Simulation summary

We ran DFT (PBEsol) on Sc3Cu2Zn3 (P-62m, hexagonal) and found that its density of states N(E) averaged over approximately E_F ± 0.4 eV is 0.797 states/eV per atom.
When Ca substituting for Pd (4-fold site) in Pd2Si (P31m) (1 in 18) is calculated with hybrid DFT (HSE06), the density of states N(E) averaged over approximately E_F ± 0.4 eV is 0.198 states/eV per atom.
When neutral antisite palladium on the iron sublattice (PdFe) in Fe2Pd5Au (Pbam, orthorhombic) (calculated in a cell of 32 atoms) is calculated with DFT (PBEsol), the density of states N(E) averaged over approximately E_F ± 0.4 eV is 0.959 states/eV per atom, the spin polarization near E_F is -49.42 %, the net magnetic moment of the simulation cell (spin only) is 29.36 μB and the highest spin magnetic moment among all atomic sites is 3.347 μB.
When a neutral native scandium interstitial (Sc_{i}) in Sc8Ta (I4/mmm, tetragonal) (calculated in a cell of 27 atoms) is calculated with rev-vdW-DF2, the density of states N(E) averaged over approximately E_F ± 0.4 eV is 1.457 states/eV per atom.
When an indium-for-silver substitution (InAg) (site 1 of 3) in SrAg6As2 (P4/mmm, tetragonal) (1/24 substitution) is calculated with WC, the density of states N(E) averaged over approximately E_F ± 0.4 eV is 0.330 states/eV per atom.
When MoNiP (Pnma, orthorhombic) is calculated with r²SCAN-L, the density of states N(E) averaged over approximately E_F ± 0.4 eV is 0.754 states/eV per atom.
When a gold-for-palladium substitution (Au_{Pd}) (next to 1 As) in V2Pd8As (P-1, triclinic) (1/24 substitution) is calculated with DFT (PBEsol), the density of states N(E) averaged over approximately E_F ± 0.4 eV is 0.782 states/eV per atom.
When a cesium-for-potassium substitution (CsK) (8-fold site) in K3ZnF6 (I4/m, tetragonal) (1/9 substitution) is calculated with hybrid DFT (HSE06), the density of states N(E) averaged over approximately E_F ± 0.4 eV is 0.465 states/eV per atom.